Calculated properties

crystal & space group & case & method & remark & result \\
\hline
Mg$_2$ZnO$_3$ & P$\bar{3}$m1 & - & PBEsol, with the gap widened to HSE06's & - & ion-clamped dielectric constant (E$_g$ increased to the HSE06 value) 3.4; static dielectric constant with the band gap corrected to the HSE06 value 14.2 \\
Sc$_6$Ni$_5$ & Immm & - & r2SCAN+DMFT at 600 K with a fixed double counting, paramagnetic, with an assumed rate for phonons & with mostly assumed scattering & DMFT resistivity at 600 K 48 μΩ·cm; Seebeck coefficient S at T = 600 K from dynamical mean-field theory 8.4 μV/K \\
CuGeAsS & Pmn2$_1$ & temperature: 300 & DFT-r2SCAN & - & c-axis phonon thermal conductivity κ$_{ph}$ at T = 300 K (Boltzmann transport equation, r²SCAN meta-GGA) 9.46 W/(m K) \\
Cr$_2$Si & I4/mcm & no spin & DFT-r2SCAN & - & ΔH$_f$ 0.05 eV per atom \\
GaAl$_4$Sb$_5$ & I$\bar{4}$ & - & DFT-r2SCAN & - & ΔH$_f$ -0.26 eV per atom \\
Ba$_2$GeTe$_2$Se$_2$ & P2$_1$/m & - & r2SCAN with independent particles and HSE06's gap, where absorption reaches 1 per μm & 0.52 eV above the gap & optical absorption edge taken at α = 1 μm⁻¹ 2.06 eV \\
Re$_3$Fe$_{13}$ & Amm2 & - & r2SCAN+DMFT at 600 K with a fixed double counting & - & relative resistivity variation (assumed scattering rate 1/τ → 0.1/τ) 11 %; DMFT power factor in the paramagnetic state at 600 K 0.1 μW/(cm K²); electronic thermal conductivity κ$_e$ in the paramagnetic state at 600 K from DMFT 20.6 W/(m K) \\
Gd2ZrO5 & P21/c & - & DFT-HSE06 & - & average volume per atom 13.8 Å^3/atom \\